Calculated properties

- MgZn5O6 (P31m): GW (G0W0@PBE) calculated direct band gap 2.260 eV